compound  symmetry  system  functional  remark  result
Y<sub>2</sub>Bi<sub>4</sub>O<sub>8</sub>Te  I4/mmm  -  r2SCAN+rVV10  -  density ρ 7.38 g/cc; formation energy with respect to competing phases 0 meV atom⁻¹; E<sub>coh</sub> per atom 5.05 eV atom⁻¹
La2MgMoO6  P21/c  element: O  r2SCAN+U  -  E<sub>f</sub>(V_O) at the surface 4.14 eV
Sc<sub>6</sub>TeO<sub>12</sub>  R-3  -  r2SCAN meta-GGA  -  atomic volume 11.4 Å3/atom
BeSiO<sub>3</sub>  Ibam  -  HSE06 hybrid DFT  -  computed E<sub>gap</sub> 7.51 eV
Ca2MgTe3  C2/m  -  DD-RSH-CAM with spin-orbit coupling  -  computed bandgap difference (lowest direct − fundamental, DD-RSH-CAM) 0.52 eV
TiGe  Pnma  -  r2SCAN meta-GGA  -  atomic volume 15.9 Å3/atom
La<sub>2</sub>PbBi  I4<sub>1</sub>/amd  -  r2SCAN+rVV10  -  heat of formation -1.04 eV atom⁻¹
GdZr<sub>7</sub>O<sub>15</sub>F  Cm  -  r2SCAN meta-GGA  -  density ρ 6.22 g/cc; formation energy with respect to competing phases 58 meV atom⁻¹; E<sub>coh</sub> per atom 7.35 eV atom⁻¹
Zn<sub>3</sub>Be<sub>9</sub>PoSe<sub>11</sub>  P3m1  -  r2SCANh  -  computed E<sub>gap</sub> 3.12 eV
ScInTeO<sub>6</sub> (30-32) surface  P321  -  r2SCAN meta-GGA  -  specific surface energy 1.40 J/m^2
Zr<sub>2</sub>Re<sub>7</sub>N<sub>14</sub>  C222<sub>1</sub>  -  r2SCAN meta-GGA  -  density ρ 10.53 g/cc; formation energy with respect to competing phases -4 meV atom⁻¹
RbErZnSe<sub>3</sub> (010) surface  Cmcm  -  r2SCAN+rVV10  4f levels left out  E<sub>vac</sub> − E<sub>VBM</sub> 3.26 eV
Sr<sub>3</sub>Sc<sub>2</sub>O<sub>6</sub>  I4/mmm  -  r2SCAN meta-GGA  -  heat of formation -3.37 eV atom⁻¹
FeB3  Pmm2  -  r2SCAN meta-GGA  -  atomic volume 7.2 Å3/atom
Pb<sub>2</sub>Bi<sub>2</sub>Cu<sub>2</sub>O<sub>4</sub>TeSe  Pmma  -  a fit to the RPA's screening (on r2SCAN's bands)  -  reciprocal screening length 1.27 Å⁻¹
RbCuZrS<sub>3</sub> (100) surface  Pnma  -  r2SCAN meta-GGA  -  specific surface energy 0.33 J/m^2
NdRuGe  P4/nmm  -  r2SCAN meta-GGA  4f moments left out  magnetic moment 0.00 μB per atom
K<sub>4</sub>Na<sub>14</sub>Ba<sub>9</sub>O<sub>18</sub>  C2/m  -  r2SCAN with spin-orbit coupling  -  Rashba character of the spin texture around the conduction band minimum in r²SCAN 0.00 %; r2SCAN VBM valley splitting 0.000 meV
X1-Gd<sub>2</sub>SiO<sub>5</sub>  -  -  r2SCAN meta-GGA  -  heat of formation -3.57 eV atom⁻¹
Hf<sub>10</sub>C<sub>6</sub>As<sub>5</sub>  P6<sub>3</sub>/mmc  -  r2SCAN meta-GGA  -  magnetic moment 0.00 μB per atom
Sr<sub>2</sub>HfO<sub>4</sub>  Pbca  -  HSE06 hybrid DFT  -  magnetic moment 0.00 μB per atom
CsAcTe2  Fd-3m  -  r2SCAN+rVV10  -  density ρ 5.63 g/cc; formation energy with respect to competing phases 28 meV atom⁻¹; E<sub>coh</sub> per atom 4.14 eV atom⁻¹
TiVMo  P3m1  -  r2SCAN meta-GGA  -  bulk elastic modulus 169 GPa
GeMoO4  Cmmm  -  r2SCAN+U  -  computed E<sub>gap</sub> 1.42 eV
NaSr<sub>2</sub>Nb<sub>3</sub>Ru<sub>8</sub>Sn<sub>5</sub>  P4/mmm  -  r2SCAN+rVV10  -  magnetic moment 0.00 μB per atom
TlSi<sub>3</sub>P<sub>2</sub>  C2/m  -  r2SCAN+rVV10  -  atomic volume 21.8 Å3/atom
Sr<sub>2</sub>Si<sub>5</sub>N<sub>8</sub>  Pnma  -  r2SCAN+rVV10  -  atomic volume 12.1 Å3/atom
BaPbAl4O2(BO3)4  P-1  -  r2SCAN meta-GGA  -  modulus of rigidity (G) 28 GPa; E-modulus 71 GPa
PbMg<sub>2</sub>O<sub>4</sub>  Fd-3m  start: r²SCAN  G0W0@r2SCAN  -  minimum direct G0W0 band gap (r2SCAN starting point) 2.65 eV; lowest direct bandgap relative to the fundamental bandgap (one-shot GW from r2SCAN) 0.00 eV
Cd<sub>4</sub>Te<sub>2</sub>SeS  Pc  -  HSE06 hybrid DFT  -  computed E<sub>g</sub>^dir 1.70 eV; computed E<sub>g</sub> (with SOC) 1.49 eV
Nb6Ni16Ge3As4  R-3m  interstitial C  r2SCAN meta-GGA  -  ΔV<sub>rel</sub>(C_i) 0.9 Å3
GaClF<sub>2</sub> (001) surface  P-1  atoms: as cut  HSE06, as a correction to r2SCAN+rVV10  -  IP (HSE06) 8.78 eV; E<sub>vac</sub> − E<sub>C</sub> (HSE06) 4.15 eV